Task: estimate the HSE06 result for Ba2CaIn2Sb4(010) (space group C2/m) (7.7 Å film).
Answer: theoretical band gap E_g 0.00 eV

Q: What does r2SCAN give for Ca2CuAgCoO2S2 (space group I-4m2)?
A: The theoretical band gap E_g is 0.00 eV.